Calculated properties

According to r2SCAN, trigonal Ti$_{3}$CNS in P$\bar{3}$m1 has an interband ε2 (0.5 eV) of 79, an interband ε2 (0.75 eV) of 55, an interband ε2 (1 eV) of 47, an interband ε2 (1.25 eV) of 43, an interband ε2 (1.5 eV) of 32 and an interband ε2 (2 eV) of 12. At the r2SCAN level, orthorhombic IrFe$_{5}$Hf$_{6}$ in Cmmm shows a net magnetic moment of 0.00 μB per atom. At the r²SCAN+U level, orthorhombic GaMnFrF$_{6}$ in Imma shows a calculated least direct gap of 3.46 eV and a calculated band gap with spin-orbit coupling of 3.41 eV. At the r²SCAN+U level, MnNb3(PO4)6 in P1 shows a gap slope with pressure of -7.4 meV/GPa, a calculated gap slope with log volume of 0.46 eV, a calculated least direct gap slope with log volume of 0.38 eV, a log moment slope with log volume of 0.00 and a hydrostatic bulk modulus of 61.8 GPa. At the r2SCAN level, monoclinic In$_{3}$Rh$_{2}$Zr$_{2}$ in C2/m shows a reflectance (450 nm) of 49 %, a reflectance (550 nm) of 48 %, a reflectance (633 nm) of 52 % and a reflectance (650 nm) of 52 %. At the r2SCAN level, rhombohedral AlGa$_{2}$AgSc$_{4}$ in R$\bar{3}$m shows a colour CIELAB (L*) of 78, a colour CIELAB (a*) of 2, a colour CIELAB (b*) of 3 and a colour CIELAB (C*) of 3. At the r²SCAN+rVV10 level, orthorhombic ScOF in Pmmn shows a hole mass (along b) of 0.99 m_e and a hole mass (along a) of 1.4 m_e. According to r2SCAN, hexagonal GaNi$_{6}$Ta in P$\bar{6}$m2 has a unscreened plasma energy of free electrons of 2.51 eV, a least unscreened plasma energy over polarisations of 1.93 eV, a lowest plasmon of 16.68 eV, a sunlight absorbed by an opaque piece of 39 %, a daylight through a 10 nm film of 15 % and a width of hyperbolic range of 0.00 eV. At the r2SCAN level, tetragonal Ga$_{4}$ZnIr$_{3}$Y$_{2}$ in P$\bar{4}$m2 shows an interband ε2 (3 eV) of 11 and an interband ε2 (5 eV) of 8.3. At the r2SCAN level, monoclinic Sn$_{2}$GaSr$_{2}$ in C2/m shows a states at the Fermi level of 0.24 per eV per atom. According to r²SCAN+U, monoclinic CuAgF$_{3}$ in C2/c has a mean Bader basin volume (Ag) of 18.1 Å³, a mean Bader basin volume (Cu) of 8.6 Å³ and a mean Bader basin volume (F) of 11.8 Å³. At the r2SCAN level, monoclinic In$_{3}$PdNa$_{4}$O$_{8}$ in C2/m shows a formation energy of -1.65 eV per atom. At the HSE06 level, Na$_{2}$TlAsBr$_{6}$ in R3, No. 146 shows a calculated least direct gap of 2.96 eV, a calculated band gap with spin-orbit coupling of 2.66 eV and a calculated least direct gap with spin-orbit coupling of 2.68 eV. According to r²SCAN+U+rVV10, trigonal RuNiCsCl$_{6}$ in P312 has a mean electron effective mass of 27.00 electron masses. According to r²SCAN+U, tetragonal FeCa$_{2}$O$_{4}$ in I4/mmm has a site moments (Fe) of 3.41 μB. At the HSE06 level, HgCd3Se4 in Pmn21 shows a calculated band gap of 1.14 eV. According to r2SCAN, orthorhombic Ga$_{4}$CoBa in Pmma has a mean Bader basin volume (Ba) of 27.3 Å³, a mean Bader basin volume (Co) of 15.0 Å³ and a mean Bader basin volume (Ga) of 19.6 Å³. At the r²SCAN+rVV10 level, triclinic C$_{24}$H$_{22}$CoN$_{8}$O$_{4}$S$_{2}$ in P$\bar{1}$ shows a site moments (Co) of 2.59 μB. At the r2SCAN level, CaNi4Sn2 in I4/mcm shows a reflectance (450 nm) of 38 %, a reflectance (550 nm) of 39 %, a reflectance (633 nm) of 44 % and a reflectance (650 nm) of 47 %. According to r2SCAN, rhombohedral Sr$_{3}$ScB$_{3}$O$_{9}$ in R$\bar{3}$ has a quadrupole coupling size (B) of 2.65 MHz and a highest NQR line (B) of 1.33 MHz. At the r²SCAN+rVV10 level, orthorhombic Cu$_{2}$Bi$_{5}$Rb$_{3}$S$_{10}$ in Pnnm shows an elastic constant (C11) of 61.4 GPa, an elastic constant (C12) of 20.9 GPa, an elastic constant (C13) of 30.5 GPa, an elastic constant (C22) of 60.4 GPa, an elastic constant (C23) of 18.6 GPa and an elastic constant (C33) of 88.6 GPa. According to r2SCAN, spinel Cr$_{2}$CuS$_{4}$ has a shear modulus of 42.2 GPa, a Young's modulus of 111 GPa, a Poisson ratio of 0.31, a density of 4.13 g/cm³, a hydrostatic bulk modulus of 97.4 GPa and a universal anisotropy index of 0.03. At the r²SCAN+rVV10 level, Rb2SmHoTe4 in P2/m shows a volume of 37.1 Å³ per atom. At the r²SCAN shifted to the HSE06 gap level, triclinic Sr$_{2}$MgZn$_{2}$Sn$_{2}$P$_{4}$O$_{16}$ in P1 shows a refractive index at 589 nm (at 57° from a) of 1.82, a refractive index at 589 nm (at 32° from c) of 1.86 and a refractive index at 589 nm (at 39° from b) of 2.42.